VWF6 (space group R-3)
functional: r²SCAN+U
electron effective mass m*: 2.70 m_0